Computed values

Task: estimate the RPBE on r²SCAN geometries result for the Al knock-on in AlN (P63mc) (wurtzite structure, bonded to 4 N, 192-atom cell at 0 K, kicked along [-0.7 1 -0.3 0.12], 50° from pointing at a bonded neighbour, on a line that passes 0.8 Å from the Al atom 3.0 Å ahead, one trajectory after a recoil of 39.1 eV) (remark: not checked against measurements).
Answer: E_stored (relaxed defect configuration) 11.38 eV

Task: estimate the HSE06 on r²SCAN geometries result for a recoiling Mg atom in MgO (Fm-3m) (bonded to 6 O, 184-atom cell at 0 K, kicked along [0.39 -0.47 -1], 32° from pointing at a bonded neighbour, on a line that passes 1.1 Å from the O atom 1.8 Å ahead, one trajectory after a recoil of 61.6 eV) (remark: not checked against measurements).
Answer: E_stored (relaxed defect configuration) 9.29 eV

Task: estimate the RPBE on r²SCAN geometries result for the Si knock-on in SiC (P63mc) (4H stacking, 192-atom box at 0 K, single recoil event with 24.8 eV transferred to an atom bound to 4 carbon atoms on one of the crystallographically distinct sites, knock-on direction tilted about 3° from [10-10] and 17° from aiming at a bonded neighbour, with the C atom 1.8 Å ahead lying 0.5 Å off the recoil line) (remark: not checked against measurements).
Answer: E_stored (relaxed defect configuration) 5.96 eV

Q: What does RPBE on r²SCAN geometries give for the Al knock-on in Al2O3 (corundum-type, 6-fold O coordination, 190-atom cell, T = 0 K, single 17.2 eV recoil event along [0.05 0.95 -1 -0.04], 38° from the vector to a bonded neighbor, aimed to pass 0.8 Å from the O atom 4.3 Å ahead) (remark: not checked against measurements)?
A: The E_stored (relaxed defect configuration) is 6.06 eV.

Q: What does RPBE on r²SCAN geometries give for the Si knock-on in Si3N4 (β-Si3N4 structure, bonded to 4 N, 182-atom cell at 0 K, kicked along [0.18 -0.36 0.18 -1], 49° from pointing at a bonded neighbour, on a line that passes 0.8 Å from the Si atom 4.1 Å ahead, one trajectory after a recoil of 67.5 eV) (remark: not checked against measurements)?
A: The E_stored (relaxed defect configuration) is 9.07 eV.

Task: estimate the HSE06 on r²SCAN geometries result for the Ge knock-on in ordered Si0.5Ge0.5 (F-43m) (PKA bonded to 4 Si, 144-atom supercell, T = 0 K, recoil about 3° off [111] and 68° from the direction to a bonded neighbor, impact parameter 2.1 Å with the Si atom 4.1 Å ahead, single trajectory at a PKA energy of 13.1 eV) (remark: not checked against measurements).
Answer: E_stored (relaxed defect configuration) 7.29 eV

Task: estimate the HSE06 on r²SCAN geometries result for the As knock-on in GaAs (F-43m) (PKA bonded to 4 Ga, 144-atom supercell, T = 0 K, recoil about 3° off [100] and 52° from the direction to a bonded neighbor, impact parameter 1.9 Å with the Ga atom 4.3 Å ahead, single trajectory at a PKA energy of 13.1 eV) (remark: not checked against measurements).
Answer: E_stored (relaxed defect configuration) 7.62 eV

Task: estimate the r²SCAN result for the Ge knock-on in Ge (Fd-3m) (PKA bonded to 4 Ge, 144-atom supercell, T = 0 K, recoil about 3° off [111] and 3° from the direction to a bonded neighbor, impact parameter 0.1 Å with the Ge atom 2.5 Å ahead, single trajectory at a PKA energy of 11.9 eV) (remark: not checked against measurements).
Answer: E_stored (relaxed defect configuration) 6.00 eV

Task: estimate the HSE06 on r²SCAN geometries result for the O knock-on in HfO2 (monoclinic baddeleyite structure, axes a < b < c, β = 99°, bonded to 3 Hf, 192-atom cell at 0 K, kicked along [0.79 -1 0.68], 33° from pointing at a bonded neighbour, on a line that passes 1.0 Å from the O atom 2.6 Å ahead, one trajectory after a recoil of 29.7 eV) (remark: not checked against measurements).
Answer: E_stored (relaxed defect configuration) 5.28 eV

Task: estimate the RPBE on r²SCAN geometries result for the S knock-on in MoS2 (2H phase, one run with a 8.29 eV PKA bonded to 3 Mo atoms, 150-atom cell at 0 K, r2SCAN+rVV10 lattice constants, PKA launched ~3° off [000-1] and 128° from the vector to a bonded neighbour, aimed 0.2 Å wide of the Mo atom 4.7 Å in front) (remark: not checked against measurements).
Answer: E_stored (relaxed defect configuration) 5.71 eV

Q: What does HSE06 on r²SCAN geometries give for the O knock-on in Si2N2O (sinoite lattice with c < b < a, 2-fold Si-coordinated site, cell size 200 atoms, temperature 0 K, knock-on direction ca. 3° off [0-10], 100° off the vector to a bonded neighbour, one simulation with 13.1 eV transferred to the struck atom) (remark: not checked against measurements)?
A: The E_stored (relaxed defect configuration) is 7.40 eV.

Q: What does HSE06 on r²SCAN geometries give for the O knock-on in SiO2 (α-quartz form, 0 K, 180-atom system, one knock-on event transferring 22.6 eV in the [0.45 0.55 -1 -0.62] direction to an atom with 2 bonded Si neighbours, aimed 48° away from one, initial line of flight missing the O site 4.5 Å ahead by 0.6 Å) (remark: not checked against measurements)?
A: The E_stored (relaxed defect configuration) is 7.85 eV.